Formula; Space group; System; Functional; Remark; Average electron effective mass [m_e]
SnO (tin oxide); Pmn2₁, orthorhombic; biaxial ε_∥ = -0.5%, (100) plane; TASK; -; 0.37
BeIn₂SiN₄; I4̄2m, tetragonal; -; mBJ; -; 0.27
Rb₂Na₂AuBr₂Cl; P2/m, monoclinic; -; vdW-DF3-opt2; -; 0.46
SrTlO₆Br; P312, trigonal; lattice fixed to that of SrTlO₆I; MN15-L; -; 0.38
CaIn2BaCl6; R3; on the lattice of CaIn2PbCl6; hybrid DFT (HSE06); -; 0.89
SnGeO4; I41/amd; -; SCAN+rVV10; -; 0.20
Rb₂PbTe₂ (rubidium lead telluride); Ibam, orthorhombic; biaxial ε_∥ = +0.75%, (001) plane; DFT (PBEsol); -; 0.91
C₄H₁₁NO₂Te; Pmn2₁, orthorhombic; -; rev-vdW-DF2; -; 0.98
C₁₀H₈N₂O₂Se; P1̄, triclinic; -; PBEsol+D3(BJ); doubtful; 4.36
vacancy-ordered double perovskite Rb₂SeBr₆; -; +2.4% strain applied along the [111] axis; DFT (r2SCAN); doubtful; 0.40
Pb₂ZrSnO₆ (lead zirconium tin oxide); P4mm, tetragonal; -; DFT (r2SCAN); -; 0.36
SnBi4S7; P-3m1; -; vdW-DF-cx; -; 0.19